compound & case & theory & remark & result \\
\hline
Si–O bond scission in aqueous Si(OSiH$_{3}$)$_{2}$(OCH$_{3}$)-OSiH$_{3}$, a molecular model of SiO$_{2}$, by H2O with the aid of H$_{3}$PO$_{4}$ & 3 extra explicit H2O, [etchant] = 1 M, associative pathway & ωB97M-V/C-PCM//B3LYP-D4 & this method missed its lab check & Gibbs free energy barrier at 25 °C (largest rise from the reactants or any preceding minimum) 123.5 kJ/mol; per-bond log10 TST rate (rate in s⁻¹) for 1 M etchant at T = 25 °C -8.8 \\
aqueous PO(OH)$_{2}$-OPO(OH)$_{2}$ + H$_{3}$O⁺ reaction (acid hydrolysis of the P–O bond, cluster model of phosphosilicate glass) & 3 extra explicit H2O, [etchant] = 1 M, associative pathway & ωB97M-V/SMD//B3LYP-D4 & this method missed its lab check; probably too high, as the hydronium must stay beside the bond & Gibbs free energy barrier at 25 °C (largest rise from the reactants or any preceding minimum) 82.3 kJ/mol; per-bond log10 TST rate (rate in s⁻¹) for 1 M etchant at T = 25 °C -1.6; log10 k$_{Eyring}$ (second order, per bond, k in L mol⁻¹ s⁻¹, dilute limit, 25 °C) -0.5 \\
the aqueous cleavage of the Si-N bond of Si(NHSiH3)2(OH)-NHSiH3 (a cluster model of silicon nitride) by H2SO4 & 3 further explicit waters, etchant at 1 mol/L, its parts already together, associative path & LC-ωPBE-D3(BJ)/SMD//B3LYP-D4 & this method missed its lab check; ωB97M-V's Si-N barriers are far below those from measured etch rates & Gibbs free energy barrier at 25 °C (largest rise from the reactants or any preceding minimum) 24.5 kJ/mol; base-10 logarithm of the per-bond Eyring rate in s⁻¹ at 25 °C and a pre-associated etchant concentration of 1 mol L⁻¹ 8.5 \\
aqueous cleavage of the Si-F bond of Si(OSiH3)3-F (a cluster model of fluorinated SiO2) by OH⁻ & 3 extra explicit H2O, [etchant] = 1 M, associative pathway & PBE0-D3(BJ)/SMD//B3LYP-D4 & this method missed its lab check; rough, as its top isn't a saddle & Gibbs free energy barrier at 25 °C (largest rise from the reactants or any preceding minimum) 47.6 kJ/mol; per-bond log10 TST rate (rate in s⁻¹) for 1 M etchant at T = 25 °C 4.5 \\
Si–N scission reaction between F⁻ and a water-solvated silicon nitride cluster (Si(OH)$_{3}$-NH$_{2}$) & plus 2 explicit H2O, etchant conc. 1 M, proceeding associatively on a path other than the lowest found & LC-ωPBE-D3(BJ)/SMD//B3LYP-D4 & this method missed its lab check; ωB97M-V's Si-N barriers are far below those from measured etch rates & Gibbs free energy barrier at 25 °C (largest rise from the reactants or any preceding minimum) 41.6 kJ/mol \\
acid hydrolysis of the Si–O bond in Si(OH)$_{3}$-OSn(OH)$_{3}$ (tin silicate cluster model) with H$_{3}$O⁺ in aqueous solution & 3 extra explicit H2O, [etchant] = 1 M, associative pathway & ωB97M-V/C-PCM//B3LYP-D4 & this method missed its lab check; the metal has fewer neighbors than in many solids, so may react far more easily than its film; the metal may hold too few waters; forms with a further bridge, which can be much lower, were left out & Gibbs free energy barrier at 25 °C (largest rise from the reactants or any preceding minimum) 71.0 kJ/mol; per-bond log10 TST rate (rate in s⁻¹) for 1 M etchant at T = 25 °C 0.3 \\
the aqueous cleavage of the Ti-O bond of TiF3-OTi(OH)3 (a cluster model of TiO2) by HF & 3 further explicit waters, etchant at 1 mol/L, an alternative to the lowest path found, a path on which the metal first binds the new group & ωB97M-V/C-PCM//B3LYP-D4 & this method missed its lab check; the metal has fewer neighbors than in many solids, so may react far more easily than its film; the metal may hold too few waters; ωB97M-V's barriers on metals are below measured ones; forms with a further bridge, which can be much lower, were left out & Gibbs free energy barrier at 25 °C (largest rise from the reactants or any preceding minimum) 53.9 kJ/mol \\
F⁻ attack on Si(SiH$_{3}$)$_{3}$–H (molecular model of silicon) in water with rupture of the Si–H bond & direct mechanism with no adduct intermediate, 3 additional explicit waters, etchant concentration 1 mol/L & r2SCAN-D4/SMD//B3LYP-D4 & this method missed its lab check & Gibbs free energy barrier at 25 °C (largest rise from the reactants or any preceding minimum) 122.6 kJ/mol; per-bond log10 TST rate (rate in s⁻¹) for 1 M etchant at T = 25 °C -8.7 \\